DFT results

Q: What does HSEsol give for Zr6InSi [P-6m2]?
A: The electronic density of states near the Fermi level (within about 0.2 eV) is 0.449 states/eV per atom.